(110)-oriented IrRhZnSn surface [F-43m], film 6.6 angstroms in thickness / MACE-MPA-0 (machine-learned potential) / specific surface energy: 1.19 J/m²
(100)-oriented Pt₄Zn₃Ga surface [I4/mmm], film 4.0 angstroms in thickness / GGA-PBEsol / specific surface energy: 1.78 J/m²
(110)-oriented Ti₈Ir₂Ga surface [C2/m], film 12.3 angstroms in thickness / r2SCAN meta-GGA / specific surface energy: 2.10 J/m²
(100)-oriented ordered Ba₁.₅Sr₁.₅Mg surface [Immm], film 8.9 angstroms in thickness / HSE06 hybrid DFT (remark: doubtful: it includes the strain energy of another functional's geometry) / specific surface energy: 0.36 J/m²